Computed values

Q: What does r²SCAN give for Ir2Zr7B10 (space group Cmmm)?
A: The formation energy is -1.00 eV per atom.

Task: estimate the r²SCAN result for phase II anhydrous sodium sulfate.
Answer: bulk modulus 47 GPa
When Na2SO4 (thenardite, Fddd) is measured, the bulk modulus is 43.4 GPa (single crystal, 298 K, adiabatic).

Q: What does r²SCAN+rVV10 give for ZnAl2TaS6 (space group P3m1) (remark: the magnetic order is undecided)?
A: The magnetic moment is 0.05 μB per atom.

Task: estimate the r²SCAN result for Ni3W3SiP2 (space group P-62m).
Answer: volume 12.3 Å³ per atom

Task: estimate the r²SCAN result for Sr3O2 (space group I4/mmm).
Answer: magnetic moment 0.00 μB per atom

Q: What does HSE give for Na3Cd4VS8 (space group P-4)?
A: The computed band gap is 1.88 eV.

Task: estimate the r²SCAN result for Mg4SnB2 (space group R3m).
Answer: magnetic moment 0.00 μB per atom

Task: estimate the DFT-LDA result for the (112) surface of Ti2RuCu2 (space group I4/mmm).
Answer: work function 4.18 eV

Q: What does r²SCAN give for ZrGaSc2CaN5 (space group P3m1)?
A: The volume is 12.2 Å³ per atom.

Q: What does r²SCAN give for CrGe3 (space group Cmmm)?
A: The volume is 20.5 Å³ per atom.

Task: estimate the r²SCAN result for SnCrSe2 (space group I4/mmm).
Answer: magnetic moment 0.00 μB per atom

Q: What does r²SCAN give for Fe4LaSi2 (space group Cmmm)?
A: The largest atomic moment is 2.69 μB, the magnetisation is 1.02 T, the size of the spin polarisation at Fermi level is 15 % and the lead of parallel spins over the best other order is 25 meV per magnetic atom.

Task: estimate the r²SCAN result for Y2(CN2)3 (space group C2/m).
Answer: formation energy -0.94 eV per atom

Task: estimate the r²SCAN+rVV10 result for VSnPt2Se6 (space group P1).
Answer: largest atomic moment 1.49 μB, magnetisation 0.00 T, size of the spin polarisation at Fermi level 0.00 % and lead of parallel spins over the best other order -19 meV per magnetic atom

Q: What does r²SCAN give for RuBiSrO6 (space group P312)?
A: The magnetic moment is 0.00 μB per atom.

Task: estimate the r²SCAN+rVV10 result for Fe2SiO3Se (space group Ima2).
Answer: largest atomic moment 3.41 μB, magnetisation 0.00 T, size of the spin polarisation at Fermi level 0.00 % and lead of parallel spins over the best other order -88 meV per magnetic atom